Calculated properties

Hf2AgScO6 (I-42m, tetragonal) by GGA-PBEsol -> me* 0.42 mₑ
GaIn3S4, two-dimensional structure, +0.5% equibiaxial in-plane strain by GGA-PBE -> me* 0.24 mₑ
CdSnSSe (R3m, rhombohedral) by GGA-PBEsol -> me* 0.49 mₑ
half-Heusler CoZrSb (F-43m, cubic) by GGA-PBE -> me* 1.75 mₑ
Na6Cl5Br (Cmmm) by GGA-PBE -> me* 0.39 mₑ
ZnGaInO4 (R3m, rhombohedral), under biaxial strain of +1.6% in the (0001) plane, other dimensions fixed by RPBE -> me* 0.18 mₑ [expt.: unstrained ZnGaInO4 (amorphous): electron mass 0.34 m_e]
Bi3AgNa2S6 (C2/m, monoclinic), +0.5% isotropic strain within the (001) plane by DFT-LDA -> me* 0.21 mₑ
VZnAsO6 (Cm, monoclinic) by vdW-DF -> me* 2.77 mₑ
HfSiO4 (P2, monoclinic), [010] axis strained by -2.25%, remaining dimensions unchanged by r²SCAN -> me* 0.60 mₑ
NbVLi2O6 (P4/m, tetragonal), constrained to the Li2TaNbO6 lattice by GGA-PBE (remark: doubtful) -> me* 0.45 mₑ
AlScYN3 (Imm2, orthorhombic), uniaxial strain ε = +2.4% along [001] by GGA-PBEsol -> me* 0.29 mₑ
InGa5N6 (Cm), +2% uniaxial strain along [100] by PBE+D3(BJ) -> me* 0.13 mₑ
Zn2CdMg3O6 (P3m1, trigonal), uniaxial strain ε = +1% along [11-20] by GGA-PBE -> me* 0.28 mₑ
In2GaAlN4 (Cm) by LAK -> me* 0.16 mₑ
alpha-AlLiO2, +0.75% isotropic strain within the (0001) plane by r²SCAN+D3(BJ) -> me* 0.51 mₑ
AlGa5As6 (Cm, monoclinic) by GGA-PBE -> me* 0.03 mₑ
thenardite (Na2SO4) (Fddd, orthorhombic) by DFT-LDA -> me* 0.52 mₑ
MnH2O2 (P-3m1, trigonal), constrained to the MgH2O2 lattice by r²SCAN+rVV10 -> me* 0.40 mₑ
GeSiO4 (P321, trigonal), pressurized to 3 GPa by SCAN -> me* 0.55 mₑ
Al2Ga2CdMgO8 (Imm2, orthorhombic), uniaxial strain ε = -2% along [100] by r²SCAN -> me* 0.31 mₑ
ZnCa2O2Cl2 (I4/mmm, tetragonal), pressurized to 15 GPa by r²SCAN -> me* 0.52 mₑ
ZnCd3Te2Se2 (Cmm2, orthorhombic), uniaxial strain ε = +1.5% along [010] by revPBE+D3 -> me* 0.08 mₑ
BaZrO3 (I4/mcm) by GGA-PBEsol -> me* 0.50 mₑ
Ti2PbSrO6 (P4/mmm, tetragonal), +2% isotropic strain within the (001) plane by r²SCAN (remark: doubtful) -> me* 0.70 mₑ